NbO8TiV2 (C2/m, #12), (010) biaxial strain, ε = +0.5%; PET-OMat-S (machine-learned potential); average volume per atom 11.2 A^3/atom